FeCo2 (P4/mmm); r²SCAN; spin polarization P of the electric current (P < 0 for minority spin) 70 %; ωp,min over all directions 6.81 eV; highest Drude plasma frequency along any direction 7.07 eV; ρ × λ 7.7 10⁻¹⁶ Ω m²; ρ0λ along the optimal transport axis 7.4 10⁻¹⁶ Ω m²; resistivity–mean free path product along the least favorable axis 8.6 10⁻¹⁶ Ω m²
face-centered cubic metallic rhodium; r2SCAN+rVV10; crystallographic density Dx 12.58 g cm⁻³; formation energy with respect to competing phases 2 meV/atom; cohesive energy of the solid 5.82 eV atom⁻¹; DOS at EF 1.22 per eV per atom; vs experiment: density 12.4 g/cm³ (cubic), cohesive energy 556 kJ/mol (enthalpy of atomization)
ZnBeGe2As4 (I-4); r2SCAN+rVV10; modulus of rigidity 51 GPa; Young's modulus of elasticity 125 GPa
Ti3HfN4 (Pm-3m); r²SCAN; modulus of rigidity 190 GPa; Young's modulus of elasticity 467 GPa
hexagonal BaTiO3 (P63/mmc); r²SCAN (remark: with most of the surface rearranged); crystal elongation from the Wulff construction 1; flatness of the crystal's equilibrium form 1.06; weighted surface energy of the Wulff shape 1.061 J m⁻²; E_form (5 nm NP) -3.282 eV atom⁻¹
Ag2GeSeS2 (Cmc21); r2SCAN+rVV10; bulk modulus B 55 GPa
KFeP (P4/nmm); r2SCAN+rVV10; largest local moment 2.59 Bohr magnetons; μ0M 0.00 T; spin polarization ratio at the Fermi energy (absolute value) 0.00 %; energy change from FM to the most stable non-FM ordering -222 meV per magnetic atom
SrPrCuSe3 (Pnma), (001) surface; r²SCAN; surface formation energy 0.56 J m⁻²